Calculated properties

formula  symmetry  system  functional  result
bridgmanite (MgSiO3)  Pnma  P on Si's site  r2SCAN with HSE06 band edges  zero-phonon line for hole capture in charge state -1 5.27 eV; E_rel (h⁺ capture at q = -1) 1.68 eV; ⟨ħω⟩ (h⁺ capture, initial q = -1) 86 meV; lower-bound Huang-Rhys factor for capture of a hole by the defect with charge -1 19.5; classical hole capture barrier (q = -1) 1.92 eV; emission maximum assuming radiative hole capture by a center of charge -1 3.59 eV
tin sesquioxide (Sn2O3)  R-3  H_i  r2SCAN+rVV10 with HSE06 band edges  ZPL position for electron capture by a center of charge 0 1.78 eV; relaxation energy E_rel (electron capture, initial charge 0) 0.79 eV; average phonon energy ⟨ħω⟩ for electron trapping at a defect of charge 0 33 meV; lower-bound Huang-Rhys factor for capture of an electron by the defect with charge 0 23.6; classical electron capture barrier for charge state 0 0.31 eV; photoluminescence peak energy for radiative recombination of a conduction-band electron with the defect in charge state 0 0.99 eV